crystal, case, method, remark, result
"amorphous HfO2 with 6.7 OH per nm², carrying the product of O-H* + Ru(EtCp)(dmpd) → O-Ru(EtCp)* + Hdmpd", "reaction Ru(EtCp)* + H2 → RuH* + EtCpH, 1.19 nm² cell", r2SCAN+rVV10, "not checked against measurements; from a constrained structure, not a true saddle; one patch of a glass that a learned potential made; the reference surface relaxed to a lower form", Ea from the adsorbed state 0.70 eV; ETS relative to the separated reactants 0.46 eV
bare TiN(100) slab, "reaction 2 C2H5S* → C4H10S* + S* at a full inhibitor layer of ethanethiol (bound by EtSH → C2H5S* + ½ H2; 5.0 per nm²), 1.78 nm² cell", rev-vdW-DF2//r2SCAN+rVV10, r2SCAN+rVV10 missed its lab check on layers' densities and losses, Ea 1.45 eV